r²SCAN predicts that a substitutional Mn impurity at the vanadium site (Mn(V)) in V₂AlC MAX phase (1 in 16) has a lattice parameter a of 2.882 Å, a lattice constant c of 13.05 Å, an average distance from the dopant site to its 3 nearest neighbors of 1.969 Å and a relative change in mean atomic volume of -0.650 %.
DFT-LDA gives a substitutional As impurity at the S site (As(S)) in orthorhombic Ag₂HgSiS₂Se₂ (Fmm2) (1 in 8) (remark: doubtful: it includes the strain energy of another functional's geometry) a ΔE_sub of 1.59 eV.